According to PET-OMat-S (machine-learned potential), Ti<sub>3</sub>Ni<sub>2</sub> [P4/mmm] has a wavenumber of the lowest-lying optical phonon at the Brillouin zone centre (negative if imaginary) of 59.07 1/cm.